Calculations on C on O's site near the interface of amorphous SiO2 on amorphous InGaZnO4 (1.2 Å into the amorphous SiO2 from interface 1) with r²SCAN (remark: one site in one model; one charge is only metastable; a nearby site is lower; a lower state of another sort isn't counted; includes a wider rearrangement of the stack; an unsure charge correction; the same calculation in HSE06 missed its lab check) yield a thermodynamic charge-state transition energy (+4/+3) measured from the valence band top of amorphous InGaZnO4 of 2.95 eV.

With rev-vdW-DF2, we obtain for an ordered monolayer of the alkyne C6H10 (R-C≡CH → RCC* + ½ H2, R = butyl) on bare Au(111) substrate (4.58 molecules/nm², 1 per cell) (remark: this kind of calculation missed its lab check; such changes were mostly too negative; without the herringbone reconstruction) a work function change upon coating of -2.18 eV.

With BEEF-vdW on rescaled rev-vdW-DF2 geometries, we obtain for diffusion of subsurface H toward the Al-terminated NiAl(100) surface (1.5 H nm⁻², initial state: lowest-energy site 2.15–4.3 Å deep, final state: lowest-energy site ≤ 2.15 Å deep) (remark: not checked against measurements) an overall classical barrier height (ZPE excluded) of 0.41 eV.

With r²SCAN, we obtain for Al_i in amorphous La2Hf2O7 (charge state +3, averaged over cells) (remark: a learned potential made the glass) a Bader charge of Al at the migration saddle point of 2.54 e, a total spin magnetic moment at the top of the migration barrier of 0.0 μB, a nearest-neighbor distance of Al at the transition state of migration of 1.73 Å and a network deformation energy of the glass in the activated state of the diffusion hop of 7.93 eV.

Calculations on the Σ3 (111)[1-10] symmetric tilt grain boundary in CsCl-type RuAl (pulled along its normal at 0 K with the lateral lattice held, 28-site bicrystal 4.2 Å across at its narrowest with boundaries 12 Å apart) with r²SCAN (remark: not checked against measurements; the perfect crystal has a lower magnetic state at its highest stress) yield a relative ideal tensile strength change compared with the pristine crystal tensioned along the same axis in its primitive cell of -14.1 %.

Calculations on interstitial Cl in amorphous Ga-Zn-O with an Ga/Zn atomic ratio of 5/1 (charge -1, as a chloride ion, with Cl bonded to Zn at 2.24 Å, Zn at 2.45 Å) with r²SCAN (remark: a learned potential made the glass) yield a harmonic frequency of the defect's highest localized mode with the host clamped of 270 cm-1 and a Bader effective charge of that Cl of -0.64 e.

With RPBE//r2SCAN+rVV10, we obtain for the reaction SiH2* → SiH* + H* (decomposition of an adsorbed fragment; the group's H moves to a surface Si atom that is two bonds from its site) bridging the two atoms of one dimer (Si and Si) on otherwise clean Si(001)-2×1, strained by +1.5% in its plane (2.44 nm² cell) (remark: r2SCAN+rVV10 missed its lab check on barriers; the path was followed in a higher electronic state) a forward activation energy of 1.05 eV and a reverse reaction barrier of 0.86 eV.

Calculations on an O atom (bonded to 1 In and 2 Ga at 1.81 to 2.08 Å) in indium gallium oxide (amorphous, 1 In per 5 Ga) (defect-free, melt-quenched sample 8) with r²SCAN (remark: such values missed their lab check; a learned potential made the glass) yield a ¹⁷O C_Q of 6.08 MHz and a quadrupolar asymmetry of 0.69.

With HSE06 on r2SCAN geometries, we obtain for an In atom (neighbours O at 2.06, 2.09, 2.11, 2.23 and 2.23 Å; nearest metal Ga at 3.00 Å; 3.19 Å from the defect) at an O vacancy with one H 3.5 Å away (charge 0; as H on metal; the missing O was bonded to 1 Ga and 3 Zn; the metals nearest to the vacant site are Zn at 1.6 Å, Zn at 2.0 Å, Zn at 2.0 Å, Zn at 2.2 Å and Zn at 3.2 Å) in a-In–Ga–Zn–O with cation ratio In:Ga:Zn = 2:1:3 (remark: a learned potential made the glass; this form is never the stable one in HSE06) a spin-up minus spin-down s-electron count in the atomic PAW sphere of 0.003 electrons, a p-orbital spin population in the atom's PAW sphere of 0.004 electrons and a d-orbital spin population in the atom's PAW sphere of 0.004 electrons.

With HSE06, we obtain for Y on Al's site next to interstitial N in wurtzite AlN in P63mc (charge 0, spin 1/2, about Cs symmetry, nucleus: N with 4 Al at 1.85 to 1.91 Å, 2.72 Å from the atom with the most spin, mean of 2 alike) a smallest-magnitude principal value of the ¹⁴N hyperfine tensor of 0.80 MHz, a ¹⁴N A-tensor eigenvalue of intermediate magnitude of 0.82 MHz, a largest-magnitude principal component of the nitrogen-14 hyperfine interaction of 2.81 MHz and a core contribution to A_iso(¹⁴N) of -0.50 MHz.

With r²SCAN, we obtain for ZrO2:(Y,V) in the polar Pca2₁ phase, on 6.25% and 6.25% of cation sites respectively (at zero stress, single quasirandom Zr28Y2V2O64 supercell without domain walls, tensor axes: 1 long axis, 3 along P (P = 0 in fluorite)) (remark: not checked against measurements; the polar phase is strongly distorted; functionals disagree widely) a piezoelectric coefficient e33 of -1.90 C/m².

Calculations on the gas-phase reaction RhCp(CO)(NCMe) → RhCp(NCMe) + CO (NCMe: acetonitrile) with a collision-limit estimate on CCSD(T)//PBE0-D3(BJ) (remark: not checked against measurements) yield a log10(k∞,max/s⁻¹) at 300 °C of -1.0 and a log10(k∞,max/s⁻¹) at 400 °C of 1.9.

Calculations on a Si vacancy near the Al2O3/Si(001) interface (at a depth of 4.6 Å in the Si from interface 1, between its upper (001) surface and Al2O3, site bound to 4 Si) with r²SCAN (remark: one site in one model; a metastable level in HSE06; the defect moves or rebonds away from this site; a nearby site is lower; a lower state of another sort isn't counted; includes a wider rearrangement of the stack; not converged with the cell's size; the same calculation in HSE06 missed its lab check) yield a Fermi energy relative to the Si VBM at which charge states -1 and -2 are equally stable of 0.39 eV.

Calculations on gaseous MoCl2(CO)3 (name: tricarbonyldichloromolybdenum) with G0W0@ωB97X-D3(BJ)//ωB97X-D3(BJ) (remark: not checked against measurements; a ground state's spin is unsure) yield a vertical ionization energy from occupied level 1 (counted from the HOMO, degenerate levels as one) of 8.8 eV, a vertical ionization energy from occupied level 2 (counted from the HOMO, degenerate levels as one) of 9.2 eV, a vertical ionization energy from occupied level 3 (counted from the HOMO, degenerate levels as one) of 11.4 eV, a vertical ionization energy from occupied level 4 (counted from the HOMO, degenerate levels as one) of 11.9 eV, a vertical ionization energy from occupied level 5 (counted from the HOMO, degenerate levels as one) of 12.1 eV and a vertical ionization energy from occupied level 6 (counted from the HOMO, degenerate levels as one) of 12.2 eV.

With r²SCAN, we obtain for an O atom (bonded to 3 In and 1 Ga; 3.99 Å from the defect) at an O vacancy (charge 0; the missing O was bonded to 3 In; nearest metals In at 1.7 Å, In at 2.0 Å, In at 2.2 Å, In at 3.2 Å and In at 3.3 Å) in indium gallium oxide (amorphous, 2 In per 1 Ga) (remark: such values missed their lab check; a learned potential made the glass) a ¹⁷O C_Q of -2.04 MHz and a quadrupolar asymmetry of 0.51.

Calculations on the Zn–Zn complex (Zn_Ga–Zn_Ga) in beta-gallium oxide in C2/m, monoclinic (charge -1, spin 1/2, on the Ga site with 4 O at a mean 1.84 Å and the Ga site with 4 O at a mean 1.84 Å, about Cs symmetry, nucleus: Ga with 4 O at 1.83 to 1.87 Å, 3.55 Å from the atom with the most spin, mean of 2 alike) with PBEsol on HSE06 geometries (remark: the isotropic part lacks core polarization) yield a ⁶⁹Ga isotropic hyperfine coupling of -5.93 MHz and a ⁶⁹Ga anisotropic hyperfine parameter b (A∥ = a + 2b) of 0.53 MHz.

With LAK on r2SCAN geometries, we obtain for an O atom (bonded to 2 In and 1 Zn; to 3 In and 1 Zn without the defect; 3.48 Å from the defect) at an O vacancy (charge +2; the missing O was bonded to 2 In, 1 Ga and 1 Zn; nearest metals Ga at 1.6 Å, Zn at 2.1 Å, In at 2.6 Å, In at 2.8 Å and Zn at 3.4 Å) in a-In–Ga–Zn–O with cation ratio In:Ga:Zn = 2:1:2 (remark: such values missed their lab check; a learned potential made the glass) a ¹⁷O C_Q of 5.12 MHz.

Calculations on an O atom (bonded to 2 In and 1 Zn; to 3 In and 1 Zn without the defect; 2.10 Å from the defect) at interstitial H (charge -1; as a hydroxyl; nearest metals Zn at 2.6 Å, In at 2.7 Å, In at 3.0 Å, In at 3.1 Å and In at 3.1 Å) in a-In–Ga–Zn–O with cation ratio In:Ga:Zn = 2:1:1 with r²SCAN (remark: not checked against measurements; a learned potential made the glass; metals trap two of the electrons, and in HSE06 such forms are almost never as stable as charge +1; includes a lasting rearrangement of the glass; without the cell's charged background, about 0.2 eV higher per unit of positive charge; with the core hole its sign may differ) yield an O 1s binding energy shift without final-state effects, relative to the O average in the defect-free film of -0.80 eV and a change in the atom's initial-state O 1s binding energy on introducing the defect of -0.33 eV.

Calculations on the band of the wag of NH2 bonded to Hf and Si (the 2nd highest in wavenumber of 3 such; one mode per cell) at the reacting site before the step N-H* + N-HfCl3* → (N)2HfCl2* + HCl (earlier: HfCl4 binds at N-H and loses Cl as HCl) on β-Si3N4(0001) with surface densities of 6.0 nm⁻² for NH2 and 6.0 nm⁻² for NH (1.5 nm² surface cell) with r2SCAN+rVV10 (remark: not checked against measurements) yield an integrated IR absorption intensity per cell, polarised along the surface normal of 37 km/mol.

Calculations on the gas-phase abstraction MoH2(EtCp)2 + OH → MoH2(cyclo[C(CH2CH2)CHCHCHCH])(EtCp) + H2O with transition-state theory with Eckart tunneling on ωB97M-V//ωB97X-D3(BJ) (remark: not checked against measurements) yield a common logarithm of the limiting high-pressure reaction probability per collision at 100 °C of -4.1, a common logarithm of the limiting high-pressure reaction probability per collision at 200 °C of -4.0, a common logarithm of the limiting high-pressure reaction probability per collision at 300 °C of -3.9 and a common logarithm of the limiting high-pressure reaction probability per collision at 400 °C of -3.8.

With r²SCAN, we obtain for Zr on In's site in InAl3P4 in P-43m (an ordered alloy) a Bader charge on Zr for defect charge state q = +1 of 1.90 e.

With LC-ωPBE-D3(BJ)/SMD//B3LYP-D4, we obtain for the aqueous cleavage of the Si-N bond of Si(NH2)3-NHSiH3 (a cluster model of silicon nitride) by HF with H3PO4 (3 further explicit waters, etchant at 1 mol/L, its parts already together, associative path) (remark: this method missed its lab check; probably overstates the barrier, as another protonated group would leave first; a deeper minimum may come first, from which it would be higher; ωB97M-V's Si-N barriers are far below those from measured etch rates) an activation free energy at 25 °C (largest rise from the reactants or any earlier minimum) of 49.6 kJ mol⁻¹ and a decadic logarithm of the Eyring–Polanyi rate per bond in s⁻¹ at 25 °C with the pre-formed etchant complex at 1 mol dm⁻³ of 4.1.

Calculations on gaseous GaMe2(OSiMe3) (name: dimethyl(trimethylsiloxo)gallium) with binary-encounter-Bethe (BEB) theory on G0W0 levels//ωB97X-D3(BJ) (remark: not checked against measurements) yield a total ionization cross section at an incident electron energy of 70 eV of 24.2 Å², a total ionization cross section at an incident electron energy of 100 eV of 23.6 Å², a total ionization cross section at an incident electron energy of 200 eV of 18.8 Å², a total ionization cross section at an incident electron energy of 500 eV of 11.2 Å² and a total ionization cross section at an incident electron energy of 1000 eV of 6.88 Å².

Calculations on the As–Ga complex (As_Si–Ga_Si) in α-quartz silica in P3221, trigonal (charge +1, spin 1/2, about C1 symmetry, nucleus: Si with 4 O at 1.60 to 1.63 Å, 3.85 Å from the atom with the most spin) with DD-PBE0 on HSE06 geometries (remark: HSE06, which gave the structure, may spread the hole too far; the isotropic part lacks core polarization) yield an isotropic ²⁹Si hyperfine parameter A_iso of 1.29 MHz and an A_dip(²⁹Si) (A∥ = A_iso + 2A_dip) of -0.36 MHz.